{"compound": "Mo", "space_group": "Im-3m, No. 229", "system": "substitutional Ru-Cl pair (both on Mo sites), 108 sites, pair separation 3.04 Å, site-to-site distance 2.73 Å, zero shared host neighbours", "method": "RPBE on rescaled r2SCAN geometries", "remark": "the same calculation in r2SCAN missed its lab check on indium's pairs in Cu and Ag", "binding energy (positive if they attract) [eV]": 0.304}
{"compound": "Ru", "space_group": "P63/mmc, No. 194", "system": "substitutional Al-Ti pair (both on Ru sites), 96-site supercell, pair separation 5.05 Å, ideal site separation 5.06 Å, 1 common host neighbor", "method": "PBEsol on rescaled r2SCAN geometries", "remark": "the same calculation in r2SCAN missed its lab check on indium's pairs in Cu and Ag", "binding energy (positive if they attract) [eV]": 0.047}
{"compound": "one H atom on free-standing monolayer h-BN with a six-atom hole (one ring)", "method": "HSE06-D3(BJ) on r2SCAN+rVV10 geometries", "remark": "barely checked against measurements", "binding energy (at its deepest site, against the free atom, positive if bound) [eV]": 3.70, "energy relative to ½ H2 (at its deepest site) [eV]": -1.44, "energy relative to an adatom on the pristine sheet (at its deepest site) [eV]": -3.67}
{"compound": "Cu", "space_group": "Fm-3m", "system": "Ir-H pair (Ir on Cu's site and interstitial H), 108-site supercell, 4.00 Å apart, sharing 1 host neighbour, H beside 6 Cu", "method": "PBEsol on rescaled r2SCAN geometries", "remark": "not checked against measurements", "binding energy (positive if they attract) [eV]": 0.024}